Computed values

r2SCAN meta-GGA run on amorphous InGaZnO4 quenched at 3 K/ps, Ga atom (bonded to 4 O; 3.40 Å from the defect) at an O vacancy (charge +2; the missing O was bonded to 1 In, 1 Ga and 1 Zn; nearest metals Ga at 2.2 Å, In at 2.3 Å, Zn at 2.3 Å, Zn at 2.7 Å and Zn at 3.2 Å) (remark: such values missed their lab check; a learned potential made the glass; the sign means little, as η is near 1) finished: quadrupole coupling C_Q of ⁷¹Ga = -19.3 MHz, field-gradient asymmetry η = 0.96